Calculated properties

crystal  symmetry  system  functional  remark  result
rhombohedral Zr<sub>2</sub>Nb<sub>3</sub>Fe  No. 166  scandium atom occupying a niobium lattice site (Sc<sub>Nb</sub>), Sc doping level: 16.7%  DFT-LDA  -  average DOS within approximately ±0.4 eV of the Fermi level 0.973 states/eV per atom
TaNb3AsP3  Cm  neutral As-on-Nb antisite (site 1 of 6), 32-atom cell, from the pure elements  DFT-LDA  doubtful: it includes the strain energy of another functional's geometry  defect formation enthalpy ΔH<sub>f</sub> 4.29 eV
tetragonal Ba<sub>2</sub>LaRh  No. 129  -  vdW-DF-cx  -  calculated energy gap 0.00 eV
orthorhombic Hg<sub>2</sub>Zn<sub>3</sub>Se<sub>5</sub>  No. 44  (100) slab, 4.1 Å thin film  DFT-LDA  -  EA 4.15 eV
Ti<sub>3</sub>TaMn<sub>2</sub>  -  (101) slab, around 11 Å in thickness, indices relative to the ordered structure's axes  GGA-PBEsol  -  length of lattice vector a 2.961 angstrom; b-axis lattice constant 10.13 angstrom; mean nearest-neighbour distance 2.511 angstrom; thickness t measured between outermost atomic centres 10.32 angstrom
hexagonal V<sub>4</sub>AuC<sub>2</sub>S  No. 187  nickel atom occupying a vanadium lattice site (Ni<sub>V</sub>) (site 2 of 2), 1 in every 16 substituted  optPBE-vdW  doubtful: it includes the strain energy of another functional's geometry  substitution energy E<sub>sub</sub> 1.61 eV
monoclinic In<sub>2</sub>B<sub>2</sub>PAs<sub>3</sub>  No. 8  -  r²SCAN  -  ΔE<sub>f</sub> 0.08 eV per atom
monoclinic IrNi<sub>2</sub>InB  No. 10  -  SG4  -  average DOS within approximately ±0.4 eV of the Fermi level 0.469 states/eV per atom
tetragonal BaPtGe<sub>3</sub>  No. 107  -  optB88-vdW  -  average DOS within approximately ±0.4 eV of the Fermi level 0.345 states/eV per atom
B-type Sc<sub>2</sub>O<sub>3</sub>  -  palladium atom occupying a scandium lattice site (Pd<sub>Sc</sub>) (site 3 of 3), 1 in every 12 substituted  r²SCAN+rVV10  -  total spin moment per cell 1 μB; largest atomic spin magnetic moment 0.573 μB
tetragonal TiNb<sub>4</sub>Mo<sub>5</sub>  No. 123  (101) slab, 12.5 Å thin film  HISS  -  electron work function 3.67 eV
orthorhombic Hf<sub>2</sub>ZrTiSi<sub>8</sub>  No. 21  -  DFT-LDA  doubtful: it includes the strain energy of another functional's geometry  ΔE<sub>f</sub> -0.61 eV per atom
tetragonal La<sub>2</sub>TiIr<sub>4</sub>Ge<sub>3</sub>  No. 115  neutral iridium interstitial (Ir<sub>i</sub>), 30-atom supercell  r²SCAN  -  maximum change in position of a host atom 1.199 angstrom
monoclinic La<sub>2</sub>SiO<sub>5</sub>  -  bismuth atom occupying a silicon lattice site (Bi<sub>Si</sub>), 1 in every 4 substituted  MACE-MPA-0 (machine-learned potential)  -  substitution energy E<sub>sub</sub> 7.10 eV
orthorhombic Mg<sub>8</sub>Au<sub>3</sub>Bi<sub>2</sub>  No. 65  -  GGA-PBEsol  -  ΔE<sub>f</sub> -0.38 eV per atom
rhombohedral Ti<sub>2</sub>CoAl  No. 160  -  r²SCAN  doubtful  lowest zone-center optical phonon frequency (negative if imaginary) 92.77 cm^-1